Calculated properties

formula & space group & case & lab value & method & remark & result \\
\hline
MgScPtAu & F$\bar{4}$3m, No. 216 & - & - & PBEsol & - & E$_{form}$ -0.9 eV atom⁻¹ \\
ordered InGa$_{0.5}$Al$_{0.5}$O$_{3}$ & P$\bar{6}$m2, No. 187 & at 20 GPa & - & HSE06+BSE & - & BSE refractive index at 589 nm 1.917 \\
h-BN & P6$_{3}$/mmc, No. 194 & shear strain of +2.4% between the [11$\bar{2}$0] and [0001] directions & unstrained BN (3-coordinated, P63/mmc): refractive index = 1.952 (at 589 nm, mean over crystal directions); unstrained BN (hBN, P63/mmc): exciton binding energy = 149 meV (single crystal, optical absorption and cathodoluminescence) & G0W0+BSE & - & lowest direct exciton binding energy 0.778 eV; energy of the first bright exciton 5.719 eV; BSE refractive index at 589 nm 2.103 \\
CdInGaSe2Te2 & C2 & - & - & PBEsol & - & effective mass of electrons 0.11 m0 \\
ordered MnCd$_{0.5}$Hg$_{0.5}$S$_{1.5}$Se$_{0.5}$ & Pm, No. 6 & constrained to the Zn$_{2}$CdHgS$_{3}$Se lattice & - & r2SCAN & - & calculated bandgap energy 0.6 eV \\
CaZrP & P4/nmm, No. 129 & - & - & r2SCAN & - & average volume per atom 22 Å^3/atom \\
PdNi$_{2}$Zn & P4/mmm, No. 123 & - & - & HSE03 & without LO-TO splitting & highest phonon wavenumber at q = 0 (without LO–TO splitting) 231 cm^-1 \\
Sn2Pb3Si3 & Cmm2 & - & - & TM & - & mean density of states in a window of roughly ±0.2 eV centred on E$_{F}$ 0.168 states/eV per atom \\
SrMgAg$_{2}$In$_{2}$ & P$\bar{3}$m1, No. 164 & - & - & r2SCAN & - & cell length a 4.757 Å; lattice parameter c 7.615 Å; ρ$_{calc}$ 6.200 g/cm^3; mean NN distance 2.936 Å; minimum first-shell distance around Ag 2.762 Å; largest Ag–ligand distance in the first coordination shell 3.048 Å \\
BaSnTe2 & R-3m & - & - & PBEsol & doubtful & average high-frequency dielectric constant 11.68; direction-averaged lattice contribution to the thermal conductivity at room temperature 1.800 W m⁻¹ K⁻¹; κ$_{L}$ perpendicular to c at room temperature 1.631 W m⁻¹ K⁻¹; lattice thermal conductivity parallel to c (300 K) 2.140 W m⁻¹ K⁻¹; lattice thermal conductivity (κ$_{xx}$ + κ$_{yy}$ + κ$_{zz}$)/3 at room temperature with one isotope per element 1.811 W m⁻¹ K⁻¹; mean long-wavelength refractive index 3.417 \\
ordered Cd$_{2}$Ta$_{0.5}$Nb$_{0.5}$N$_{3}$ & C2, No. 5 & - & - & r2SCAN & - & ρ$_{calc}$ 7.615 g/cm^3; mean NN distance 2.044 Å; cell length a 10.98 Å; unit cell dimension b 6.362 Å; lattice parameter c 5.973 Å; β (conventional cell) 122.5 ° \\
Ge2Si3 & Imma & - & - & PBEsol & - & E$_{form}$ 0.0 eV atom⁻¹ \\
Rb$_{3}$BAs$_{2}$ & C2/c, No. 15 & shear strain of +1.8% between the [001] and [010] directions & - & B3PW91 & - & calculated direct band gap 2.896 eV \\
Hf$_{2}$ZrIn$_{9}$ & Fmmm, No. 69 & - & - & PBEsol & - & calculated bandgap energy 0.0 eV \\
Ta$_{10}$AgAu & C2/m, No. 12 & - & - & LDA & - & mean density of states in a window of roughly ±0.4 eV centred on E$_{F}$ 0.936 states/eV per atom \\
Na$_{2}$CaGeCl$_{6}$ & R3, No. 146 & - & - & PBEsol & - & bulk elastic modulus 29 GPa \\
FeBe3 & P4/mmm & - & - & r2SCAN & not the ground state & average volume per atom 9 Å^3/atom \\
ordered Ga$_{0.8}$Al$_{0.2}$As$_{0.4}$Sb$_{0.6}$ & Imm2, No. 44 & - & - & HISS & doubtful & effective mass of electrons 0.15 m0 \\
BaCuP & P6$_{3}$/mmc, No. 194 & - & - & HSEsol & - & lowest zone-center optical phonon frequency (negative if imaginary) 73.60 cm^-1 \\
ScNi$_{4}$In & Cmmm, No. 65 & - & - & r2SCAN & - & lowest zone-center optical phonon frequency (negative if imaginary) 39.94 cm^-1 \\
Mg$_{2}$Cu$_{3}$S$_{4}$Te & R3m, No. 160 & ε_[0001] = +3%, uniaxial & - & PET-OMat-S (machine-learned potential) & - & lowest zone-center optical phonon frequency (negative if imaginary) 24.08 cm^-1 \\
Zn$_{2}$InPN$_{4}$ & I$\bar{4}$, No. 82 & - & - & LDA & - & calculated direct band gap 1.934 eV \\
LiFeBr4 & Cmmm & - & - & PBEsol & doubtful: it relaxed to a cell whose proportions differ from the given one's by over 8% & net magnetic moment μ 0.0 Bohr magnetons per atom \\
Mn$_{3}$Al$_{2}$Sn & P$\bar{3}$m1, No. 164 & - & - & MACE-MPA-0 (machine-learned potential) & - & lowest zone-center optical phonon frequency (negative if imaginary) 97.27 cm^-1 \\